{"formula": "monoclinic PbSn3O4", "sg": "Cm, monoclinic", "case": "external pressure of 2 GPa", "xc": "rev-vdW-DF2", "hole mass (harmonic mean over directions) [m_e]": 1.180}
{"formula": "Cd2PbSSe2", "sg": "I-4m2", "xc": "revPBE+D3(BJ)", "volume [Å³/atom]": 30.8}
{"formula": "monoclinic ordered Sn0.5Si0.5O2", "sg": "P21, monoclinic", "xc": "rSCAN", "remark": "doubtful", "hole mass (harmonic mean over directions) [m_e]": 5.585}
{"formula": "rhombohedral ordered AlAs0.5Sb0.5", "sg": "R3m, rhombohedral", "xc": "PBE", "energy of formation [eV/atom]": -0.29}